transition-state theory on r2SCAN+rVV10 gives the reaction O-H* + Si(nPr)Cl3 → O-Si(nPr)Cl2* + HCl (Si(nPr)Cl3 = trichloro(propyl)silane) on amorphous SiO2 with 4.1×10¹⁴ OH/cm² (1.45 nm² slab cell, gas phase at 10 Pa) (remark: not checked against measurements; one patch of a glass that a learned potential made; the slab has a lower form) an Arrhenius activation energy of the gaseous product's desorption step, 250 °C of 0.39 eV, a log10 of the pre-exponential of the product desorption step in s⁻¹ at 250 °C of 15.1 and a log10[k_des(product) (s⁻¹)] at 250 °C of 11.3.